Calculated properties

La₆Sb₂Bi₃As (C2); r2SCAN meta-GGA; avg. distance from As to its 6 NNs: 3.177 Å; avg. distance from Bi to its 6 NNs: 3.309 Å
Ga₄Al₂Sb₅As (C222); r2SCAN meta-GGA; avg. distance from As to its 6 NNs: 2.806 Å
InBi2AsTa4O16 (P1); r2SCAN meta-GGA; avg. distance from As to its 6 NNs: 2.256 Å
La₃SbBiAs (C2/c); r2SCAN meta-GGA; avg. distance from As to its 6 NNs: 3.172 Å; avg. distance from Bi to its 6 NNs: 3.290 Å
La₆As₃PSe₂ (C2); r2SCAN meta-GGA; avg. distance from As to its 6 NNs: 3.065 Å; avg. distance from P to its 6 NNs: 3.025 Å
Zr₆In₃CAs₂ (Cm); r2SCAN meta-GGA; avg. distance from As to its 6 NNs: 2.612 Å; avg. distance from C to its 6 NNs: 2.333 Å
Ba₄Tl₃InBi₃As (Cm); DFT (PBEsol); avg. distance from As to its 6 NNs: 3.121 Å; avg. distance from Bi to its 6 NNs: 3.273 Å